First-principles data

[r2SCAN] La₂Si₂O₇ [C2/m]: O 2p PDOS per atom integrated over occupied states = 5.0, band center ε_2p − E_VBM of occupied O states = -1.98 eV
[r²SCAN+U] CaCoTe₂O₈ [Cmmm]: O 2p PDOS per atom integrated over occupied states = 5.1, band center ε_2p − E_VBM of occupied O states = -3.06 eV